DFT results

orthorhombic Li<sub>2</sub>PtH<sub>2</sub> (Immm, no. 71), r2SCAN-relaxed structure, a < b < c by DFT (PBEsol) → ballistic conductance per unit area across the (001) plane 0.0728 ×10¹⁵ S/m², ballistic conductance per unit area across the (100) plane 0.355 ×10¹⁵ S/m², ballistic conductance per unit area across the (010) plane 0.275 ×10¹⁵ S/m², ballistic conductance per unit area across the (110) plane 0.371 ×10¹⁵ S/m², ballistic conductance per unit area across the (101) plane 0.341 ×10¹⁵ S/m², ballistic conductance per unit area across the (011) plane 0.262 ×10¹⁵ S/m²
quartz (silicon(IV) oxide) (P3<sub>2</sub>21, no. 154), selenium dopant on an oxygen site (Se<sub>O</sub>), charge -1, spin 1/2, about C1 symmetry, nucleus: Se with 2 Si at 2.15 to 2.43 Å, part of the defect, 2.43 Å from the atom with the most spin by r2SCAN on HSE06 geometries (remark: this charge is never the stable one; the isotropic part lacks core polarization; in a test radical the isotropic part was over 25% off the all-electron value) → selenium-77 isotropic hfcc 243 MHz, ⁷⁷Se dipolar hyperfine constant T (A∥ = A<sub>iso</sub> + 2T) 119 MHz
reaction H<sub>3</sub>PO<sub>4</sub> + As(OH)<sub>2</sub>(OAs(OH)<sub>2</sub>) → P(O)(OH)<sub>2</sub>(OAs(OH)<sub>2</sub>) + As(OH)<sub>3</sub> in water, purely implicit solvation in pure water, undissociated molecules at 1 M by DLPNO-CCSD(T)/CBS//B3LYP-D4 plus ωB97M-V/SMD solvation (remark: checked against only a few measurements) → G(products) − G(reactants) at 25 °C -14.3 kJ mol⁻¹
interstitial Ga atom in normal-density a-SiO<sub>2</sub> generated by bond switching, Fermi energy at midgap by HSE06 on r2SCAN geometries (remark: not checked against measurements; the glass is a bond-switching model) → minimum-energy charge state q 1 e
wurtzite AlN with Mg and Hf substituting for 25% and 25% of all cations, respectively, and confined to every second (0001) plane, variable-cell relaxation to zero stress, Al<sub>24</sub>Mg<sub>12</sub>Hf<sub>12</sub>N<sub>48</sub> supercell, single-domain state by DFT-LDA (remark: the same calculation in r2SCAN+rVV10 missed its lab check) → piezoelectric modulus d<sub>33</sub> 25.9 pm/V, piezoelectric modulus d<sub>31</sub> -9.6 pm/V, piezoelectric modulus d<sub>15</sub> -4.9 pm/V, piezoelectric strain coefficient d33,f of a laterally clamped film, along c 12.71 pm/V
dissociation of ScCl<sub>3</sub>(C<sub>2</sub>H<sub>4</sub>) into ScCl<sub>2</sub>(C<sub>2</sub>H<sub>4</sub>) and Cl in the gas phase by B2GP-PLYP-D3(BJ)//ωB97X-D3(BJ) (remark: not checked against measurements) → dissociation energy at 0 K 4.62 eV
electron-impact dissociative attachment of ZnBr<sub>2</sub> gas forming ZnBr and Br⁻ by B2GP-PLYP-D3(BJ)//ωB97X-D3(BJ) (remark: not checked against measurements) → reaction threshold energy from thermochemistry at 0 K 0.54 eV
a-TiO<sub>2</sub> (4.1 OH/nm²), reaction O-H* + HfCp(OMe)3 → O-Hf(C5H5)(OMe)2* + MeOH (HfCp(OMe)3 = (cyclopentadienyl)trimethoxohafnium), supercell area 1.46 nm², p<sub>gas</sub> = 10 Pa by transition-state theory on r2SCAN+rVV10 (remark: not checked against measurements; one patch of a glass that a learned potential made; with estimated vibrations) → k<sub>B</sub> T² d ln k<sub>des</sub>/dT for the gaseous product at 250 °C 1.40 eV, log10 of the pre-exponential of the product desorption step in s⁻¹ at 250 °C 18.4, common logarithm of k<sub>des</sub> in s⁻¹ for the volatile product at 250 °C 4.9
otherwise H-passivated Si(001) 2×1 strained +1.5% in plane, reaction Cl* + H* → HCl(g) (recombinative desorption) with one atom from each of two neighbouring top atoms that aren't dimerised (SiH-Cl and SiH-H), surface supercell of 2.44 nm² by r2SCAN+rVV10 → zero-point correction to the activation barrier -0.09 eV, ZPE contribution to the reaction energy, taken to the separated products -0.07 eV
amorphous indium gallium zinc oxide with an atomic ratio of In:Ga:Zn = 2:1:1, In atom (neighbours O at 2.12, 2.14, 2.15, 2.19 and 2.35 Å; H at 1.75 Å; nearest metal Ga at 2.97 Å; 1.75 Å from the defect) at interstitial H (charge -1; as H on metal; nearest metals In at 1.8 Å, In at 1.9 Å, Ga at 2.8 Å, In at 3.4 Å and Ga at 3.5 Å) by LAK on r2SCAN geometries (remark: such values missed their lab check, which had only other elements; a learned potential made the glass; usually not the lowest form at this charge) → C_Q (e²qQ/h) of ¹¹⁵In -219 MHz, quadrupole asymmetry parameter η 0.33
Mo(C<sub>6</sub>H<sub>6</sub>)<sub>2</sub> adsorbed on amorphous Si<sub>3</sub>N<sub>4</sub> with 4.3 NH<sub>2</sub> and 4.3 NH per nm², molecular adsorption, coverage 0.86 nm⁻² by r2SCAN+rVV10 (remark: not checked against measurements; one small patch, and a learned potential made the glass; the surface is metastable, as it has a lower form) → adsorption energy, negative when adsorption is favourable -0.84 eV
amorphous indium gallium zinc oxide with an atomic ratio of In:Ga:Zn = 3:1:2, O atom (bonded to 1 In and 3 Zn at 1.96 to 2.14 Å), defect-free quenched configuration #4 by r2SCAN meta-GGA (remark: such values missed their lab check; a learned potential made the glass) → ¹⁷O quadrupole coupling C_Q (eQV_zz/h) 3.37 MHz, quadrupole asymmetry parameter η 0.81
rutile tin(IV) oxide, cobalt interstitial (Co<sub>i</sub>), best-case growth conditions for incorporation, μ_Co = 0 eV with the elemental standard state as zero by r2SCAN with HSE06 band edges (remark: a lower state may be missing; not checked against measurements) → charge-state +2 formation energy (E<sub>F</sub> at the VB maximum) -3.15 eV
bare amorphous InGaZnO4, surface Ga atom (bonded to 3 O, and to Cl of the adsorbate; 1.2 Å below the adsorbate-free surface's top heavy atom) beside intact adsorbed TaCl5, coverage 0.86 per nm² by HSE06 ΔSCF on r2SCAN+rVV10 geometries (remark: its lab check passed, but had no case like this; one small patch, and a learned potential made the glass; partly dissociated, with a bond stretched by over 18%; its calibration, in a metal, may not carry over; a bond of the surface opens) → Ga 2p3/2 BE (vs. E<sub>vac</sub> of the adsorbate-free surface, one-point calibration to experiment) 1124.12 eV
clean ruthenium (0001) surface, full inhibitor layer of benzoic acid (bound by PhCOOH → C7H5O2* + ½ H2), 1.57 nm² slab cell, inhibitor loading 1.9 molecules/nm² by RPBE//r2SCAN+rVV10 (remark: r2SCAN+rVV10 missed its lab check on layers' densities and losses) → total reaction energy of the layer divided by its number of molecules -0.56 eV, ΔE for re-adding the most weakly bound molecule to the layer -0.45 eV
atomic Cl adsorbed on Si-terminated hexagonal MoSi2(10-11) by rev-vdW-DF2 → shortest adsorbate-to-substrate Cl–Si bond distance 2.23 Å, shortest adsorbate-to-substrate Cl–Mo bond distance 2.60 Å
aqueous cleavage of the Sn-O bond of Sn(OH)3-OZn(OH)(H2O)2 (a cluster model of an oxide of In, Ga, Zn or Sn, such as IGZO or ITO) by HF, 3 additional explicit waters, etchant concentration 1 mol/L, via initial coordination of the entering group to the metal by ωB97M-V/SMD//B3LYP-D4 (remark: this method missed its lab check; the metal has fewer neighbors than in many solids, so may react far more easily than its film; the metal may hold too few waters; ωB97M-V's barriers on metals are below measured ones; forms with a further bridge, which can be much lower, were left out) → electronic part (gas phase) of the Gibbs activation barrier at 25 °C -21.2 kJ mol⁻¹, implicit-solvent correction to the activation free energy at 25 °C 88.8 kJ mol⁻¹, ZPE contribution to ΔG‡ at 25 °C -2.5 kJ mol⁻¹, thermal correction to ΔH‡ at 25 °C (ZPE not included) 0.0 kJ mol⁻¹, −TΔS‡ at 25 °C -2.5 kJ mol⁻¹
adsorbate-free W(110), surface W atom (bonded to H and 10 W, and to C of the adsorbate; level with the adsorbate-free surface's top heavy atom; one of 4 alike) beside reacted InMe3 (split into CH3In (on W) and 2 × CH3 (on W)), adsorbate coverage of 0.88 per nm² by r2SCAN on r2SCAN+rVV10 geometries (remark: other products may be lower) → ground-state q<sub>Bader</sub>(W) 0.12 e, atoms-in-molecules (AIM) charge on W with the core vacancy present and its charge counted -0.46 e
Ni-doped polar orthorhombic HfO<sub>2</sub> (Pca2₁) with Ni on 9.38% of cation sites and charge-compensating vacancies on 4.69% of O sites, relaxed lattice parameters and positions (zero stress), one Hf<sub>29</sub>Ni<sub>3</sub>O<sub>61</sub> SQS, no configurational averaging by r2SCAN+rVV10 → mass density 10.003 g/cm³, effective polar-mode frequency 305 cm⁻¹
lone Ir atom on free-standing graphene with a divacancy edge-decorated by one H per rim atom (4 rim atoms) by r2SCAN+rVV10 (remark: this method missed its lab check; a lower state that displaces an atom of the sheet isn't counted) → binding energy at the global-minimum site with respect to the free atom, positive if bound 3.97 eV, relative energy of the deepest site (zero: Ir atom in its bulk) 3.61 eV, ΔE<sub>min</sub> (ref. adatom on pristine sheet) -2.78 eV
gas-phase reaction AlH(CH<sub>3</sub>)<sub>2</sub> + CH<sub>3</sub>OH → AlH(CH<sub>3</sub>O)(CH<sub>3</sub>) + CH<sub>4</sub> by ωB97X-D3(BJ) → entropy of the singlet transition state relative to the separated reactants at 298 K and 1 bar -166.1 J/(mol K), zero-point vibrational energy contribution to the enthalpy of activation from separated reactants along the singlet path -1.2 kJ mol⁻¹
gaseous Al(N(CH3)2)I2 by ωB97X-D3(BJ) → dipole moment 2.12 D
the reaction C2H5* → CH3CH* + H* on N/Ti-terminated TiN(100) by rev-vdW-DF2 (remark: not checked against measurements) → energy change of the surface reaction, each species adsorbed on its own 1.37 eV
orthorhombic Pd<sub>3</sub>Si (Pnma, no. 62), geometry optimized at the r²SCAN level, axis convention c < a < b by PBEsol + Boltzmann transport with a constant mean free path (remark: the same calculation in r2SCAN missed its lab check) → ordinary R<sub>H</sub> at 295 K (H ∥ a, low-field limit, negative if electron-like) 9.79 ×10⁻¹⁰ m³/C, normal Hall coefficient at 295 K (low field along b, negative for n-type conduction) -10.5 ×10⁻¹⁰ m³/C, low-field ordinary Hall coefficient R<sub>H</sub> at 295 K for B ∥ c 5.45 ×10⁻¹⁰ m³/C, ordinary Hall effect (OHE) coefficient averaged over orientations at 295 K (weak field, negative for electrons) 1.59 ×10⁻¹⁰ m³/C